r2SCAN predicts that Ni2InBi (100) (space group #31) (4.0 Å slab) (remark: doubtful: it includes the strain energy of another functional's geometry) has a surface energy σ of 0.71 J/m2.